First-principles data

C15 HfZn2 (Fd-3m) was studied in r2SCAN, where its bulk modulus K equals 121 GPa.

Within MACE-MPA-0+D3(BJ) (machine-learned potential), TiSiC₂ (P3m1) is found to have a bulk modulus K of 182 GPa.

ruthenium (Ru) (Fm3̄m) was studied in r2SCAN, where its bulk modulus K equals 335 GPa. Measurements on Ru (P63/mmc) find a bulk modulus of 316 GPa.

Within PET-OMAD-S (machine-learned potential), Ag₅PdSn₂ (Pmm2) is found to have a bulk modulus K of 106 GPa.

ScPdSb (F4̄3m) (in the ScNiSb lattice) was studied in LDA, where its bulk modulus K equals 210 GPa.

PtNi₅ (P2/m) was studied in MEAM (force field), where its bulk modulus K equals 200 GPa.

Within PET-OMat-S (machine-learned potential), Gd₃CSb (Pm3̄m) is found to have a bulk modulus K of 75 GPa.

Within SevenNet-l3i5 (machine-learned potential), CdMnTe₂ (P4/mmm) (remark: not the ground state) is found to have a bulk modulus K of 51 GPa. Experiment gives Cd0.5Mn0.5Te (alloy, zincblende, F-43m) a bulk modulus of 40 GPa (ultrasonic).

Y2HfGeO7 (Cm) was studied in MACE-MPA-0 (machine-learned potential), where its bulk modulus K equals 110 GPa.

Within MACE-MPA-0+D3(BJ) (machine-learned potential), BaMgTi₂O₆ (Pmm2) is found to have a bulk modulus K of 60 GPa.

SiGe (R3̄m) was studied in optB88-vdW, where its bulk modulus K equals 71 GPa.

TaWCo₃Cu (R3m) was studied in MACE-MPA-0 (machine-learned potential), where its bulk modulus K equals 230 GPa.